First-principles data

mBJ run on orthorhombic MgZnNa4Si2Se8 (Amm2, orthorhombic) finished: average electron effective mass = 0.36 m0
r2SCAN+rVV10 run on monoclinic C10H8N2S2 (P2_1/c, monoclinic), at a pressure of 1.5 GPa finished: average electron effective mass = 1.25 m0
BEEF-vdW run on hexagonal Na3Ba3As2Bi (P-62m, hexagonal), at a pressure of 1.5 GPa finished: average electron effective mass = 0.13 m0
BLYP run on Ca2VO4 (Pbam), spins ferromagnetic (remark: doubtful) finished: average electron effective mass = 4.34 m0
DFT (PBEsol) run on triclinic SrPS4 (P-1, triclinic) (remark: doubtful) finished: average electron effective mass = 1.72 m0
HSE06 hybrid DFT run on monoclinic ordered RbTe0.75Se0.25 (Pm, monoclinic), (001) biaxial strain, ε = -3% finished: average electron effective mass = 0.81 m0
DFT (PBEsol) run on Al2SnO5 (Pnnm) finished: average electron effective mass = 0.37 m0
HSE06 hybrid DFT run on monoclinic Cu2SiS3, (001) biaxial strain, ε = +1.5% finished: average electron effective mass = 0.26 m0
r2SCAN+D3(BJ) run on CI2Se4 (Pna21) (remark: doubtful: it relaxed to a cell whose proportions differ from the given one's by over 8%) finished: average electron effective mass = 0.52 m0
HLE17 run on orthorhombic Ga2Al3PAs4 (Imm2, orthorhombic) finished: average electron effective mass = 0.12 m0
r2SCAN+D3(BJ) run on tetragonal perovskite strontium stannate finished: average electron effective mass = 0.30 m0
r2SCAN+D3(BJ) run on triclinic C26H26Cl2N2S3 (P-1, triclinic) finished: average electron effective mass = 1.90 m0
DFT-LDA run on ordered SnSe0.5Te0.5, 2D form (remark: doubtful) finished: average electron effective mass = 0.11 m0
DFT (PBEsol) run on trigonal Ge6SSe4Te (P3m1, trigonal) (remark: doubtful: the gap is so narrow that the bands may be inverted) finished: average electron effective mass = 0.14 m0
HSE06 hybrid DFT run on orthorhombic Mg2PN3 (Cmc2_1, orthorhombic), (100) biaxial strain, ε = -2.4% (remark: doubtful) finished: average electron effective mass = 0.42 m0
TPSS run on trigonal Ga2SiGeO6 (P31m, trigonal) finished: average electron effective mass = 0.30 m0
DFT (PBEsol) run on tetragonal titanium orthosilicate (I4_1/a, tetragonal), +3% axial strain in the [110] direction (remark: doubtful) finished: average electron effective mass = 3.58 m0
HSE12s run on C2H6Zn (P21/c), at 2 GPa finished: average electron effective mass = 0.94 m0
r2SCAN meta-GGA run on tetragonal RbMg4Sb3 (P4/mmm, tetragonal), -1% axial strain in the [001] direction finished: average electron effective mass = 0.37 m0
r2SCAN meta-GGA run on gamma-tellurium dioxide, sheared by +6.75% between the [010] and [100] axes finished: average electron effective mass = 0.65 m0
r2SCAN meta-GGA run on monoclinic HgZn4SeTe4 (Cm, monoclinic), at a pressure of 6 GPa finished: average electron effective mass = 0.11 m0
mBJ run on tetragonal ZrSnSi2O8 (I-4, tetragonal), (001) biaxial strain, ε = -3% finished: average electron effective mass = 0.63 m0
r2SCAN meta-GGA run on hexagonal CuCNTe (P6_3mc, hexagonal) finished: average electron effective mass = 0.67 m0
DFT (PBEsol) run on Mg3Cd2HgSe6 (P3m1), at 2 GPa finished: average electron effective mass = 0.10 m0
MGGAC run on trigonal Hf2SnSSe5 (P3m1, trigonal), +2% (0001) biaxial strain, out-of-plane dimension fixed finished: average electron effective mass = 0.50 m0
DFT (PBEsol) run on tetragonal calcium titanate (I4/mcm, tetragonal), +2.4% axial strain in the [100] direction (remark: doubtful) finished: average electron effective mass = 0.90 m0
HSE06 hybrid DFT run on orthorhombic cesium cyanide (Pmmn, orthorhombic) finished: average electron effective mass = 0.92 m0
r2SCAN meta-GGA run on monoclinic Pb3Sn2HgS6 (C2/m, monoclinic) finished: average electron effective mass = 0.21 m0
r2SCAN meta-GGA run on triclinic copper metavanadate (P-1, triclinic), -2% axial strain in the [001] direction (remark: doubtful) finished: average electron effective mass = 3.40 m0
r2SCAN+rVV10 run on monoclinic CoTeCl (C2/m, monoclinic) (remark: doubtful) finished: average electron effective mass = 0.72 m0
DFT (PBEsol) run on Al8PAs4Sb3 (R3m) (remark: doubtful) finished: average electron effective mass = 0.35 m0
r2SCAN meta-GGA run on tetragonal ordered Si0.5Sn0.5 (I-4, tetragonal), (001) biaxial strain, ε = -0.8% finished: average electron effective mass = 0.26 m0